{"compound": "a-InGaZnO₄ (cooling rate 270 K/ps)", "system": "O atom (bonded to 1 In, 1 Ga and 1 Zn; 2.11 Å from the defect) at interstitial H (charge -1; as a hydroxyl; nearest metals Zn at 2.4 Å, Zn at 2.5 Å, Ga at 2.5 Å, Zn at 2.9 Å and Zn at 3.1 Å)", "method": "r²SCAN", "remark": "such values missed their lab check; a learned potential made the glass; metals trap two of the electrons, and in HSE06 such forms are almost never as stable as charge +1", "C_Q (e²qQ/h) of ¹⁷O [MHz]": -3.66, "asymmetry parameter η of the electric field gradient tensor": 0.40}